When the reaction [C6H5N]H* + MoCl5 → [C6H5N]MoCl4* + HCl at a full inhibitor layer of aniline (bound by aniline → C6H6N* + H*; 1.4 per nm²), less one molecule per cell, on dried a-SiO₂ with strained, exposed Si sites and 1.4 free OH/nm² (1.45 nm² cell) is calculated with HSE06-D3(BJ)//r²SCAN+rVV10 (remark: not checked against measurements; one patch of a glass that a learned potential made; the slab has a lower form), the transition-state energy relative to the separated reactants is 0.96 eV, the energy barrier with respect to the adsorbed state is 2.16 eV, the E(adsorbed products) − E(separated reactants) is -0.46 eV and the overall reaction energy, separated reactants to separated products is -0.20 eV.